{"formula": "tetragonal S2Si", "case": "neutral S_{Si}, 24-atom supercell, Si-rich conditions", "xc": "DFT-PBE", "E_f [eV]": 5.18}
{"formula": "low cristobalite (O2Si)", "case": "neutral Li_{i}, 24-atom supercell, O-rich conditions", "xc": "DFT-r2SCAN", "E_f [eV]": 1.64}
{"formula": "monoclinic ordered Si0.5Sn0.5", "sg": "Cm", "case": "neutral O_{i}, 30-atom supercell, Si-rich conditions", "xc": "MACE-MPA-0 (machine-learned potential)", "E_f [eV]": -3.69}
{"formula": "Ge3Si13", "sg": "Pm", "case": "neutral Si vacancy (site 10 of 13), 32-atom cell, Si-rich", "xc": "DFT (LDA)", "remark": "doubtful: it includes the strain energy of another functional's geometry", "E_f [eV]": 3.37}
{"formula": "dhcp Al", "case": "neutral V_{Al} (site 1 of 2), relative to the pure elements, supercell of 36 atoms", "xc": "DFT-r2SCAN", "remark": "doubtful", "E_f [eV]": 0.86}
{"formula": "monoclinic Al5InN6", "sg": "Cm", "case": "neutral V_{Al} (site 5 of 5), relative to the pure elements, supercell of 36 atoms", "xc": "SevenNet-l3i5 (machine-learned potential)", "E_f [eV]": 9.23}
{"formula": "orthorhombic CNNbTa", "sg": "Pmm2", "case": "neutral H_{i}, relative to the pure elements, supercell of 32 atoms", "xc": "rev-vdW-DF2", "remark": "doubtful: it includes the strain energy of another functional's geometry", "E_f [eV]": -0.03}
{"formula": "zinc-blende AlAs", "sg": "F-43m", "case": "neutral Al vacancy, 32-atom cell, As-rich", "xc": "MACE-MPA-0 (machine-learned potential)", "E_f [eV]": 2.37}
{"formula": "rhombohedral ordered In0.5Al0.5N", "sg": "R3m", "case": "neutral Al_{In}, relative to the pure elements, supercell of 28 atoms", "xc": "DFT (LDA)", "remark": "doubtful: it includes the strain energy of another functional's geometry", "E_f [eV]": -2.93}
{"formula": "trigonal CSi3", "sg": "P3m1", "case": "neutral V_{Si} (next to 3 C), 36-atom supercell, Si-rich conditions", "xc": "DFT-r2SCAN", "E_f [eV]": -0.36}
{"formula": "4H-Ge", "case": "neutral V_{Ge} (site 1 of 2), relative to the pure elements, supercell of 32 atoms", "xc": "rSCAN", "remark": "doubtful: it includes the strain energy of another functional's geometry", "E_f [eV]": 2.53}
{"formula": "orthorhombic ordered Si1.5Ge0.5C", "sg": "Pmm2", "case": "neutral Si_{Ge}, relative to the pure elements, supercell of 24 atoms", "xc": "DFT-PBE", "E_f [eV]": -0.25}
{"formula": "Ba3SrSi8", "sg": "R32", "case": "neutral H interstitial, 24-atom cell, from the pure elements", "xc": "PET-OMat-S (machine-learned potential)", "E_f [eV]": 0.18}
{"formula": "Sn6Ge3Si5", "sg": "P1", "case": "neutral Sn vacancy (site 6 of 6), 28-atom cell, from the pure elements", "xc": "DFT (LDA)", "remark": "doubtful: it includes the strain energy of another functional's geometry", "E_f [eV]": 1.90}
{"formula": "cubic InLi", "sg": "Pm-3m", "case": "neutral Li_{In}, 32-atom supercell, Li-rich conditions", "xc": "SCAN", "remark": "doubtful: it includes the strain energy of another functional's geometry", "E_f [eV]": -0.66}
{"formula": "hexagonal Mo3N4Ti", "sg": "P-6m2", "case": "neutral V_{Mo} (site 1 of 2), referenced to the elemental phases, 32 atoms per supercell, biaxial ε_∥ = +1.5% in (0001)", "xc": "MACE-MPA-0 (machine-learned potential)", "E_f [eV]": 1.01}
{"formula": "cubic ordered Mg0.75Zn0.25O", "sg": "Pm-3m", "case": "neutral V_{O} (next to 6 Mg), relative to the pure elements, supercell of 32 atoms", "xc": "SevenNet-l3i5+D3(BJ) (machine-learned potential)", "E_f [eV]": 7.57}
{"formula": "Cd4SSeTe2", "sg": "R3m", "case": "neutral Se vacancy, 32-atom cell, from the pure elements", "xc": "PET-OMAD-S (machine-learned potential)", "E_f [eV]": 2.64}
{"formula": "trigonal AlGaInSb3", "sg": "P3m1", "case": "neutral Al_{Ga}, relative to the pure elements, supercell of 24 atoms", "xc": "DFT-r2SCAN", "E_f [eV]": -0.08}
{"formula": "tetragonal ordered Sn0.25Si0.75", "sg": "P-4m2", "case": "neutral Sn_{Si} (next to 2 Si and 2 Sn), 32-atom supercell, Si-rich conditions", "xc": "DFT-PBEsol", "E_f [eV]": -0.22}
{"formula": "cubic FeMn2Si", "sg": "Fm-3m", "case": "neutral V_{Si}, relative to the pure elements, supercell of 32 atoms", "xc": "SevenNet-0 (machine-learned potential)", "remark": "not the ground state", "E_f [eV]": 2.32}
{"formula": "trigonal C3HfNbTa", "sg": "P3m1", "case": "neutral H_{i}, relative to the pure elements, supercell of 24 atoms", "xc": "DFT-r2SCAN", "E_f [eV]": 1.58}
{"formula": "rock-salt AgCl", "case": "neutral Li_{i}, 32-atom supercell, Ag-rich conditions", "xc": "DFT-PBE", "remark": "doubtful: it includes the strain energy of another functional's geometry", "E_f [eV]": -0.69}
{"formula": "trigonal MoS8TaW2", "sg": "P3m1", "case": "neutral S_{W} (site 2 of 2), relative to the pure elements, supercell of 36 atoms", "xc": "optB88-vdW", "remark": "doubtful: it includes the strain energy of another functional's geometry", "E_f [eV]": 5.74}